With r2SCAN, we obtain for an N vacancy with 2 H atoms added near the interface between Si3N4 and the polar faces of GaN (1.5 Å into the amorphous Si3N4 from interface 1, the Ga face, (0001), of GaN against Si3N4) (remark: one site in one model; the defect moves or rebonds away from this site; the passivant doesn't stay bonded at the defect; not checked against measurements) a binding energy (positive if bound) relative to 2 separate atoms of interstitial H 1.8 Å into the amorphous Si3N4 (Fermi level at the VBM of GaN) of -3.46 eV.